{"formula": "V5GaGe2", "sg": "C2/c", "case": "neutral Ge-on-Ga antisite, 32-atom cell", "xc": "rev-vdW-DF2", "density of states within about 0.4 eV of the Fermi energy [states/eV per atom]": 0.830}
{"formula": "LiTl2FeF6", "sg": "Fm-3m, no. 225", "case": "neutral fluorine vacancy, 40-atom cell, from the pure elements", "xc": "PBEsol", "ΔEf [eV]": 3.6}
{"formula": "Ba5Ag3", "sg": "P6_3/mcm, no. 193", "case": "calcium dopant on a barium site (14-fold site), 1 in 20", "xc": "HSE06", "density of states within about 0.4 eV of the Fermi energy [states/eV per atom]": 0.784}
{"formula": "damiaoite (PtIn2)", "case": "(311) surface plane, 7.7 Å film", "xc": "HSE12", "calculated band gap [eV]": 0.0}
{"formula": "NbIr7", "sg": "Fm-3m", "case": "Ni substituting for Ir (next to 12 Ir), 1 in 28", "xc": "r²SCAN", "substitution energy [eV]": 0.2}
{"formula": "AlSb", "sg": "Pa-3, no. 205", "case": "mercury dopant on an aluminum site, 1 in 16", "xc": "r²SCAN", "lattice constant a [Å]": 7.577, "⟨d⟩ from the doped site to its 4 NNs [Å]": 2.832, "change in average atomic volume [%]": 0.411}
{"formula": "HfTi2MoN4", "sg": "P-3m1, no. 164", "xc": "r²SCAN", "density of states within about 0.2 eV of the Fermi energy [states/eV per atom]": 0.421}
{"formula": "MgY5Sc4", "sg": "P4/mmm, no. 123", "case": "(101) surface plane, 10.2 Å film", "xc": "r²SCAN", "work function Φ [eV]": 3.2}
{"formula": "SrAuBi", "sg": "F-43m, no. 216", "case": "(110) surface plane, 10.0 Å film", "xc": "LDA", "ionization energy [eV]": 2.9}
{"formula": "CoNiCu4", "sg": "P3m1, no. 156", "xc": "EAM (force field)", "minimum optical phonon frequency ω_min at the Γ point (imaginary modes negative) [cm^-1]": 57.95}
{"formula": "CrRh8", "sg": "I4/mmm", "xc": "HISS", "density of states within about 0.2 eV of the Fermi energy [states/eV per atom]": 0.575}
{"formula": "Hf3S4SeTe", "sg": "Cm, no. 8", "case": "ultrathin sheet, 2 layers", "xc": "vdW-DF3-opt2", "energy of cleavage [J m-2]": 0.3}
{"formula": "Mg2PdGa8", "sg": "P4/mmm, no. 123", "case": "neutral gallium vacancy (site 1 of 3), 33-atom cell", "xc": "r²SCAN", "remark": "doubtful: a reported test of magnetic order or of stability may not show what is said of it", "density of states within about 0.4 eV of the Fermi energy [states/eV per atom]": 0.287}
{"formula": "Zr2RhAu6", "sg": "C2/m, no. 12", "case": "(001) surface plane, 12.5 Å film", "xc": "HSE12s", "calculated band gap [eV]": 0.0}
{"formula": "Sc2Hf2Co3", "sg": "R-3m, no. 166", "xc": "HSE06", "remark": "doubtful: it includes the strain energy of another functional's geometry", "E_f [eV atom⁻¹]": -0.1}
{"formula": "Li4Ba2SrCaP4", "sg": "C2/m, no. 12", "xc": "PBEsol", "remark": "doubtful", "conduction-band effective mass [m₀]": 0.44}